DFT results

wurtzite ZnSe (P63mc) by WC (remark: doubtful: it includes the strain energy of another functional's geometry) => energy relative to the rock-salt phase -253.3 meV per atom
Np (P4/nmm), under biaxial strain of +3% in the (001) plane, other dimensions fixed by HSE06 => calculated band gap 0.00 eV; vs measured: unstrained Np (β, P4/nmm): band gap 0 eV (metallic, no gap)
RuIr3O8 (Immm), under uniaxial strain of +3% in the [100] direction by HSE06 => density of states within about 0.4 eV of the Fermi energy 0.338 states/eV per atom, E(ε) − E(0) 15.55 meV per atom, longitudinal stress in uniaxial tension (+) or compression (−) 16.35 GPa
Al2Au2Ba (P4/nmm), 0.5 GPa by rMS-RPBEl => R(589 nm) 65.83 %, n(589 nm) 1.989, k (589 nm) 3.788, n(193 nm) 1.055, k (193 nm) 1.706
AlAg2O4 (I4_1/a) by MACE-MPA-0 (machine-learned potential) (remark: without LO-TO splitting) => highest Γ-point phonon frequency 592 cm-1
BaNiPdP4 (I-4m2) by SevenNet-l3i5 (machine-learned potential) => K0 100 GPa
Bi3ScSb2Te9 (P3m1), under uniaxial strain of +1% in the [11-20] direction by HSE06+D3 => mean atomic volume 33.1 Å3/atom
Pt3NbS8 (P-3m1), under biaxial strain of +3.6% in the (0001) plane, other dimensions fixed by LDA => density of states within about 0.4 eV of the Fermi energy 0.248 states/eV per atom
Cd2Pb3Se5 (R-3m), under uniaxial strain of +1% in the [11-20] direction by HSE06 => calculated band gap 0.88 eV
β-V2Zn2O7 (C2/m), (001)-plane biaxial strain: -4.5% by HSE06 => lattice parameter a 6.618 Å, b 8.032 Å, c-axis length 5.098 Å, calculated density 4.363 g/cm³, ⟨dNN⟩ 1.748 Å, minimum distance from Zn to its nearest neighbors 1.987 Å
Ge2SiN4 (I-42d), under uniaxial strain of -2% in the [001] direction by GW (G0W0 from r2SCAN) => absorption edge at α = 10 μm⁻¹ 6.117 eV, R(589 nm) 12.81 %, n(589 nm) 2.115, k (589 nm) 0.000, n(193 nm) 2.570, k (193 nm) 0.194
BiNa2LaS4 (P-1), under uniaxial strain of -1% in the [001] direction by r²SCAN => mean atomic volume 24.5 Å3/atom
Cd2Cu2Ba2S5 (C2/m) by GGA-PBEsol (remark: without LO-TO splitting) => highest Γ-point phonon frequency 298 cm-1
CCl3F3Si (C2/m) by rVV10 => CBM effective mass 1.98 m0
Ca2SnO4 (Pbam), +3% biaxial strain in the (001) plane by PET-MAD-S 1.6 (machine-learned potential) => E(ε) − E(0) 17.75 meV per atom, average in-plane normal stress (+ tensile, − compressive) 7.054 GPa
SnInSb (R3m) by LAK (remark: doubtful: it includes the strain energy of another functional's geometry) => ΔHf 0.08 eV per atom